Simulation summary

## C3N6Sc2 [R-3c]
DFT (r2SCAN) results
unit-cell parameter a: 5.959 Å
lattice constant c: 28.96 Å

## FLaO3Se [P-1], (100) face, t_film = 9.2 Å
HSEsol results
ionization potential (IP): 7.9 eV

## HfIr8 [I4/mmm]
SevenNet-l3i5 (machine-learned potential) results
remark: without LO-TO splitting
maximum zone-center phonon frequency (no LO-TO splitting): 179 cm^-1

## MgCd3Te2Se2 [Cmm2]
DFT (PBEsol) results
calculated energy gap: 0.8 eV

## NiAgAl3 [R3m]
EAM (force field) results
K_0: 97 GPa

## CrFe2Al [P4/mmm], Ti substituting for Cr, 1 in 8
MS-B86bl results
remark: doubtful: the cells may be in different spin or electronic states, so their differences needn't come from the stated change
density of states N(E) averaged over approximately E_F ± 0.4 eV: 0.557 states/eV per atom
spin polarization around the Fermi energy: 37.48 %
total spin magnetic moment of the cell: 3.025 Bohr magnetons
maximum atom-resolved spin moment: 1.634 Bohr magnetons

## Nb6Ru7Ta [C2/m]
DFT (PBEsol) results
Debye temperature Θ_D from the average sound velocity: 399.6 K

## Cu6GeSe8Ti [I-4m2], Te-for-Se substitution (next to 3 Cu and 1 Ti), 1 out of 16
DFT-LDA results
density of states N(E) averaged over approximately E_F ± 0.4 eV: 0.529 states/eV per atom